Computed values

NpRh2Ag3S6 in No. 12 by r2SCAN meta-GGA → sizes of spin moments (with spin-orbit coupling, Np) 3.21 μB
Hf6Zr2N in Fm-3m by r2SCAN meta-GGA → reflectance (450 nm) 47 %, reflectance (550 nm) 58 %, reflectance (633 nm) 59 %, reflectance (650 nm) 60 %
Mg30NbVO32 in P4/mmm by r²SCAN+U → energy above hull 50 meV/atom, density 3.80 g/cm³
CaSc5Au6 in Immm by r2SCAN meta-GGA → width of hyperbolic range 0.00 eV, mean interband ε2 from 800 to 2500 nm 21